PdTaV4 in Cmmm; optPBE-vdW; heat of formation -0.07 eV/atom
Sc3InGa2Al4N10 in C2; MS0 (remark: doubtful: it includes the strain energy of another functional's geometry); heat of formation -1.17 eV/atom
Au4Cu5Zn in C2/m; PET-OMAD-S (machine-learned potential); heat of formation -0.09 eV/atom
Ti8CuNi2Pt in I4/mmm; PET-OMat-S (machine-learned potential); heat of formation -0.36 eV/atom
Co2Gd2Pb5Si in Amm2; GGA-PBEsol; heat of formation -0.12 eV/atom
Al3Ga2P5 in Imm2; r2SCAN meta-GGA; heat of formation -0.66 eV/atom
Ag8AsPSb in C2; HSE06 hybrid DFT (remark: doubtful: it includes the strain energy of another functional's geometry); heat of formation 0.08 eV/atom
AgCo3Cu3 in P6_3mc; DFT-LDA (remark: doubtful: it includes the strain energy of another functional's geometry); heat of formation 0.22 eV/atom
AlMgNbRu in F-43m; GGA-PBEsol; heat of formation -0.30 eV/atom
Cd4MgTe5 in R3m; r2SCAN meta-GGA; heat of formation -0.67 eV/atom
Cu2ZnSiTe2Se2 in P1; HSE06 hybrid DFT; heat of formation -0.41 eV/atom
GeLaPdSi in Amm2; HSE06 hybrid DFT; heat of formation -0.96 eV/atom
BaGePd2 in R-3m; PET-OMAD-S (machine-learned potential); heat of formation -0.65 eV/atom
LiS2Y in I4_1/amd; GGA-PBEsol; heat of formation -1.91 eV/atom
AlIn4Sb5 in I-4m2; r2SCAN meta-GGA; heat of formation -0.24 eV/atom
Ag8CeIn4Y3 in Pm-3m; GGA-PBEsol; heat of formation -0.38 eV/atom